Calculated properties

With HSE06 on r2SCAN+rVV10 geometries, we obtain for a vacuum-separated HfO$_2$ (110) slab containing 8 cation planes and constructed from the tetragonal structure (space group P42/nmc) (indexed on a 3.6 × 3.6 × 5.2 Å cell, with 2 H2O taken up on each face per 26 Å² cell) (remark: the same calculation in r2SCAN+rVV10 missed its lab check; it may have no barrier to the lower form; only metastable) a γ$_{surf}$ (mean of both faces, relative to the crystal and free H2O at 0 K) of -0.1 J/m2 and a ΔE$_{ads}$ per H$_2$O vs. the bare slab (exothermic if negative) of -1.506 eV.
Calculations on a vacuum-separated ZrO$_2$ (100) slab containing 8 cation planes and constructed from the tetragonal structure (space group P42/nmc) (indexed on a 3.6 × 3.6 × 5.2 Å cell, with 5 H2O taken up on each face per 37 Å² cell) with PBEsol on r2SCAN+rVV10 geometries (remark: the same calculation in r2SCAN+rVV10 missed its lab check) yield a γ$_{surf}$ (mean of both faces, relative to the crystal and free H2O at 0 K) of -0.9 J/m2.
Calculations on an isolated slab of 6 cation layers cut parallel to the (001) plane of β-Ga$_2$O$_3$ (space group C2/m) (indexed on a 12.2 × 3.0 × 5.8 Å cell, 2×1 cell, with 2 HCl taken up on each face per 37 Å² cell) with PBEsol on r2SCAN+rVV10 geometries (remark: not checked against measurements) yield a γ$_{surf}$ (mean of both faces, relative to the crystal and free HCl at 0 K) of -0.4 J/m2, an energy relative to the bulk β (C2/m) phase and free HCl at 0 K of -87.1 meV per cation and a ΔE$_{ads}$ per HCl vs. the bare slab (exothermic if negative) of -2.170 eV.
With rev-vdW-DF2, we obtain for the (221) cobalt disilicide surface (space group Fm$\bar{3}$m) (outer planes as cut: Si2/Co/Si2/Co at depths of 0.0/0.4/0.9/1.3 Å) (remark: not checked against measurements) a γ$_{surf}$ (at mid-range chemical potentials) of 1.9 J/m2, a γ$_{surf}$ (Si-poor limit) of 1.9 J/m2 and a γ$_{surf}$ (Si-rich limit) of 1.9 J/m2.
Calculations on a vacuum-separated Hf$_{0.5}$Zr$_{0.5}$O$_2$ (101) slab containing 5 cation planes and constructed from the tetragonal structure (space group P42/nmc) (indexed on a 3.6 × 3.6 × 5.2 Å cell, Hf and Zr in alternate planes, 1×2 cell, bare) with r2SCAN+rVV10 (remark: not checked against measurements) yield a γ$_{surf}$ (mean of both faces) of 1.5 J/m2, an E$_{rel}$ (reference: bulk monoclinic P21/c) of 513.2 meV per cation, an energy of the parent bulk crystal relative to the bulk monoclinic (P21/c) phase of 94.9 meV per cation and a vacuum-level difference ΔE$_{vac}$ between the two sides (absolute value) of 0.04 eV.
With r2SCAN on r2SCAN+rVV10 geometries, we obtain for a free-standing α-Al$_2$O$_3$(10$\bar{1}$0) slab (corundum, R$\bar{3}$c) with 12 cation layers (indexed on a 4.8 × 4.8 × 13.0 Å cell, with 6 HF taken up on each face per 62 Å² cell) (remark: not checked against measurements) a γ$_{surf}$ (mean of both faces, relative to the crystal and free HF at 0 K) of -1.1 J/m2, a ΔE vs. bulk α phase (R$\bar{3}$c) + free HF at 0 K of -183.2 meV per cation and a ΔE$_{ads}$ per HF vs. the bare slab (exothermic if negative) of -2.270 eV.
With r2SCAN on r2SCAN+rVV10 geometries, we obtain for an unsupported (10$\bar{1}$0) nanosheet of 6 cation layers taken from the wurtzite polymorph of AlN (P6_3mc) (in-plane lattice relaxed, with areas as cut, bare) (remark: not checked against measurements) a γ$_{surf}$ (mean of both faces) of 2.4 J/m2, an energy relative to bulk wurtzite (P63mc) of 389.7 meV per cation and a vacuum-level difference ΔE$_{vac}$ between the two sides (absolute value) of 0.00 eV.
With r2SCAN+rVV10//rev-vdW-DF2, we obtain for the (213) surface of NbAl3 (space group I4/mmm) (outer planes as cut: Al/Al/Al/Nb at depths of 0.0/0.4/0.7/1.1 Å, axes: 3.8 × 3.8 × 8.6 Å) (remark: not checked against measurements) a γ$_{surf}$ (at mid-range chemical potentials) of 2.2 J/m2.
Calculations on a (110) slab in vacuum with 5 cation layers cleaved from bulk α-PbO$_2$-type TiO$_2$ (space group Pbcn) (indexed on a 4.5 × 5.5 × 4.9 Å cell, bare) with r2SCAN on r2SCAN+rVV10 geometries (remark: not checked against measurements) yield a γ$_{surf}$ (mean of both faces) of 1.2 J/m2 and a vacuum-level difference ΔE$_{vac}$ between the two sides (absolute value) of 0.02 eV.
With r2SCAN+rVV10//rev-vdW-DF2, we obtain for the (111) titanium disilicide surface (space group Fddd) (outer planes as cut: Si/Si/Si/Ti at depths of 0.0/0.3/1.2/1.5 Å, axes: 4.8 × 8.3 × 8.5 Å) (remark: not checked against measurements) a γ$_{surf}$ (at mid-range chemical potentials) of 2.2 J/m2.
With LDA on rescaled PBEsol geometries, we obtain for the (501) ruthenium aluminide surface (space group Pm$\bar{3}$m) (unreconstructed, vicinal to Al-ended (100), second lowest-energy edge termination in PBEsol at midway chemical potentials, whose least coordinated atom is Al with 8 neighbours, with 0.5 fewer Al atoms per period than the crystal and its terraces would have) (remark: not checked against measurements) a γ$_{surf}$ (chemical potentials midway between the pure elements' limits) of 1.8 J/m2.
With RPBE//rev-vdW-DF2, we obtain for the (100) nickel monoaluminide surface (space group Pm$\bar{3}$m) (outer planes as cut: Al/Ni/Al/Ni at depths of 0.0/1.4/2.9/4.3 Å) (remark: not checked against measurements) a γ$_{surf}$ (at mid-range chemical potentials) of 2.0 J/m2.